Calculated properties

crystal	space group	method	mean atomic volume [Å³ per atom]
C30H30Er2N2O16	P-1	r2SCAN+rVV10	9.7